First-principles data

Task: estimate the HSE06 result for one H atom captured in an O vacancy in a-AlSnZnO_x (Al:Sn:Zn = 1:2:4) (remark: a learned potential made the glass; not checked against measurements).
Answer: SD over sites of the vacancy-filling reaction energy per H atom, H$_2$ gas as source, charge 0 before and +1 after filling, E$_F$ = E$_{CBM}$ 0.47 eV and SD over sites of the vacancy-filling reaction energy per H atom, H$_2$ gas as source, charge +2 before and +1 after filling, E$_F$ = E$_{CBM}$ 0.30 eV

Task: estimate the r2SCAN result for one H atom captured in an O vacancy in a-InGaSnO_x (In:Ga:Sn = 1:1:1) (remark: a learned potential made the glass; not checked against measurements).
Answer: SD over sites of the vacancy-filling reaction energy per H atom, H$_2$ gas as source, charge 0 before and +1 after filling, E$_F$ = E$_{CBM}$ 0.44 eV and SD over sites of the vacancy-filling reaction energy per H atom, H$_2$ gas as source, charge +2 before and +1 after filling, E$_F$ = E$_{CBM}$ 0.33 eV